DFT results

silver disilicate (Ag6Si2O7) in P2/c / r2SCAN meta-GGA / formation energy -1.3 eV atom⁻¹
Ag5Ga4Sn in C2/m / r2SCAN meta-GGA / Ag 4d projected DOS at the Fermi level (states/eV per Ag atom) 0.055 / Ga 4s projected DOS at the Fermi level (states/eV per Ga atom) 0.10 / Ga 4p projected DOS at the Fermi level (states/eV per Ga atom) 0.38 / Sn 5s projected DOS at the Fermi level (states/eV per Sn atom) 0.086 / Sn 5p projected DOS at the Fermi level (states/eV per Sn atom) 0.29
ScPtCu in Cmcm / r2SCAN meta-GGA / Sc 3d projected DOS at the Fermi level (states/eV per Sc atom) 0.51 / Pt 5d projected DOS at the Fermi level (states/eV per Pt atom) 0.14 / Cu 3d projected DOS at the Fermi level (states/eV per Cu atom) 0.080
LaIn(AsO4)2 in I-4 / r2SCAN shifted to the HSE06 gap / static refractive index n(0) 1.94 / ε_inf 3.76 / optical constant n at 589 nm 1.97 / birefringence Δn at long wavelengths 0.026 / birefringence (λ = 589 nm) 0.026 / Abbe no. 36
Nb2MoB2 in P4/mbm / r2SCAN meta-GGA / Mo NQCC (absolute value) 1.50 MHz / highest NQR transition frequency for Mo 0.451 MHz / principal EFG component V_zz at the B site -0.16 ×10²¹ V/m² / boron electric field gradient (EFG) asymmetry parameter 0.00 / B NQCC (absolute value) 0.153 MHz / highest NQR transition frequency for B 0.077 MHz
CrRu4Ga3 in I4/mmm / r2SCAN meta-GGA / ε_2^inter(3 eV) 17 / ε_2^inter(5 eV) 7.9
Ta4NbV in C2/m / r2SCAN meta-GGA / principal EFG component V_zz at the Nb site 1.33 ×10²¹ V/m² / niobium electric field gradient (EFG) asymmetry parameter 0.51 / Nb NQCC (absolute value) 10.3 MHz / highest NQR transition frequency for Nb 1.68 MHz / principal EFG component V_zz at the V site -0.91 ×10²¹ V/m² / vanadium electric field gradient (EFG) asymmetry parameter 0.66
MnCuAu2 in P4/mmm / r2SCAN meta-GGA / R at λ = 450 nm 44 % / R at λ = 550 nm 53 % / R at λ = 633 nm 62 % / R at λ = 650 nm 65 %